Calculated properties

| crystal | symmetry | observed | theory | calculated band gap Eg [eV] |
|---|---|---|---|---|
| HfRbF₅ | No. 14 | - | HSE06 | 9.10 |
| Pb₂Mg₂AsP₃ | No. 5 | - | HSE06 | 0.93 |
| A-type Y₂O₃ | No. 164 | Y2O3 (Ia-3): band gap = 5.8 eV | HSE06 | 5.75 |
| Ca5Si2O8(SO4) | Pnma | - | HSE06 | 6.20 |
| Ge4SiS6 | Cc | - | HSE06 | 2.18 |
| GaMg₂LiSe₄ | No. 31 | - | HSE06 | 3.49 |
| In₇Y | No. 123 | - | r2SCAN | 0.00 |
| ZnMg₁₄SrO₁₆ | No. 139 | - | HSE06 | 5.33 |